Calculated properties

According to DFT (PBE), LaCo2Ir3 [P6/mmm] has a net moment of 0.00 μB/atom.